Computed values

[PBE+D3(BJ)] monoclinic Bi₂Sb₂Se₃TeS₂ in Cm: ΔH_mix relative to Bi₂Sb₂Se₃Te₃ (Cm) and Bi₂Sb₂Se₃S₃ (Cm) = 34.27 meV per atom